First-principles data

formula & space group & system & theory & electron work function [eV] \\
\hline
PdGa5 & I4/mcm & (101) surface, ending in 3 Ga over Ga & DFT-r2SCAN & 4.2 \\
LaMn7O12 & Im-3, cubic & (110)-oriented surface, terminated by 2 O, with Mn4O2 beneath & DFT-r2SCAN & 5.3 \\
La6SbO12 & R-3 & (21-31) surface, ending in O over O and 2 O & DFT-r2SCAN & 5.3 \\
ZrRhSn & P-62c, hexagonal & (11-22)-oriented surface, terminated by a half-occupied layer of Rh, with ZrRh beneath & DFT-r2SCAN & 4.0 \\
Sr2AuGa7 & P4mm & (001) surface, ending in Sr over Ga & DFT-r2SCAN & 2.1 \\
VAs2 & C2/m, monoclinic & (10-1)-oriented surface, As-terminated, with As and V beneath & DFT-r2SCAN & 5.1 \\
Zr5AgSb3 & P63/mcm, hexagonal & (0001)-oriented surface, terminated by a half-occupied layer of Zr2Ag, with Zr3Sb3 beneath & DFT-r2SCAN & 3.2 \\
Zr3P & P42/n, tetragonal & (100)-oriented surface, Zr-terminated, with P beneath & DFT-r2SCAN & 3.3 \\
TiCrC & P-62m, hexagonal & (11-20)-oriented surface, Cr-terminated, with 2 Ti beneath & DFT-r2SCAN & 4.4 \\
YbPdGa & Pnma & (100) surface, ending in half a plane of Yb over Ga & DFT-r2SCAN & 3.3 \\
ScRhGa2 & Cmcm, orthorhombic & (010)-oriented surface, Sc-terminated, with 2 Ga beneath & DFT-r2SCAN & 3.5 \\
NdPdSn & Pnma & (001) surface, ending in Nd over PdSn & DFT-r2SCAN & 3.1 \\